We ran r²SCAN+rVV10 on a tetragonal P4mm PbZr0.5Ti0.5O3(001) slab between two TiN(001) contacts held at the same potential (17 cation planes thick, ending in PbO, ordered alloy, rock-salt TiN strained to fit the film, abrupt single-domain model, planes counted from the interface that the polarization points away from) (remark: not checked against measurements; the electrode is strained by up to 5.5%) and found that its density of states at the Fermi level in cation plane 13 is 0.0011 per eV per cation, its density of states at the Fermi level in cation plane 14 is 0.0016 per eV per cation, its density of states at the Fermi level in cation plane 15 is 0.030 per eV per cation, its density of states at the Fermi level in cation plane 16 is 0.016 per eV per cation and its density of states at the Fermi level in cation plane 17 is 0.54 per eV per cation.
We ran r²SCAN+rVV10 on tetragonal (P4mm) PbTiO3(001) sandwiched between short-circuited Pt(001) electrodes (17 cation planes, PbO-terminated, fcc Pt strained to the film, abrupt single-domain model, Ba in place of all the outermost cations at the top interface, polarized toward the top interface, planes counted from the interface the polarization points away from) (remark: not checked against measurements) and found that its density of states at the Fermi level in cation plane 13 is 1.7e-05 per eV per cation, its density of states at the Fermi level in cation plane 14 is 0.00076 per eV per cation, its density of states at the Fermi level in cation plane 15 is 0.00033 per eV per cation, its density of states at the Fermi level in cation plane 16 is 0.0070 per eV per cation and its density of states at the Fermi level in cation plane 17 is 0.018 per eV per cation.
We ran r²SCAN+rVV10 on tetragonal (P4mm) KNbO3(001) sandwiched between short-circuited V(001) electrodes (16 cation planes thick, ending in NbO2 below and KO above, bcc V strained to fit the film, abrupt single-domain model, polarized away from the top interface, planes counted from the interface that the polarization points away from) (remark: not checked against measurements; the electrode is strained by up to 5.8%) and found that its density of states at the Fermi level in cation plane 13 is 0.0018 per eV per cation, its density of states at the Fermi level in cation plane 14 is 0.089 per eV per cation, its density of states at the Fermi level in cation plane 15 is 0.0026 per eV per cation and its density of states at the Fermi level in cation plane 16 is 0.20 per eV per cation.
We ran r²SCAN+rVV10 on tetragonal (P4mm) PbTiO3(001) sandwiched between short-circuited Cr(001) electrodes (16 cation planes thick, ending in TiO2 below and PbO above, bcc Cr strained to fit the film, abrupt single-domain model, polarized away from the top interface, planes counted from the interface that the polarization points away from) (remark: not checked against measurements) and found that its density of states at the Fermi level in cation plane 13 is 0.0082 per eV per cation, its density of states at the Fermi level in cation plane 14 is 0.58 per eV per cation, its density of states at the Fermi level in cation plane 15 is 0.083 per eV per cation and its density of states at the Fermi level in cation plane 16 is 0.41 per eV per cation.